crystal & symmetry & system & theory & electronic density of states near the Fermi level (within about 0.2 eV) [states/eV per atom] \\
\hline
Hg2Ga & P-62m & on the lattice of Ag2Ga & WC & 0.331 \\